Within r2SCAN, LiAgCu (P3m1) (on the lattice of PdAgCu) is found to have a calculated band gap Eg of 0.00 eV.

NaBaAgSnTe2S2 (C2) was studied in r2SCAN, where its enthalpy of formation equals -1.00 eV/atom.

CoNi3 (R-3m) was studied in r2SCAN, where its lowest q = 0 optical phonon frequency ν_opt (minus sign if imaginary) equals 106.2 cm⁻¹.

Within r2SCAN+rVV10, VNi2Si2 (I4/mmm) is found to have a net magnetization of 0.22 Bohr magnetons per atom.

Within PBEsol, HfTaCN (Pmma) (on the lattice of HfZrCN) is found to have an electron-phonon coupling constant λ of 0.599 and a conduction-electron mean free path at 300 K of 4.727 nm.

BeHg3S4 (I-42m) (+1% biaxial strain in the (001) plane) was studied in PBEsol, where its V/N equals 22.0 Å³/atom.

Within PBEsol, Ca2MgS3 (P-3m1) is found to have a static dielectric constant κ of 12.8.

Hg4ZnS5 (I-4m2) (+1% uniaxial strain along [100]) was studied in PBEsol, where its lowest q = 0 optical phonon frequency ν_opt (minus sign if imaginary) equals 22.09 cm⁻¹.

PbSi8C (R3m) was studied in PBEsol, where its lowest q = 0 optical phonon frequency ν_opt (minus sign if imaginary) equals 33.49 cm⁻¹.

ScC3O6H3 (R3m) was studied in MACE-MPA-0 (machine-learned potential), where its lowest q = 0 optical phonon frequency ν_opt (minus sign if imaginary) equals 127.1 cm⁻¹.

Within r2SCAN+D4, Na6OSe2 (P-3m1) is found to have an enthalpy of formation of -1.25 eV/atom.

TiNiRu5 (P4/mmm) was studied in PET-OMat-S (machine-learned potential), where its V/N equals 14.5 Å³/atom.